TiIn2FCl4 (No. 123) | PBEsol+DMFT | largest lasting magnetic moment of any d shell in the paramagnetic regime: 0.981 Bohr magnetons | highest instantaneous on-site magnetic moment of the d electrons: 1.320 Bohr magnetons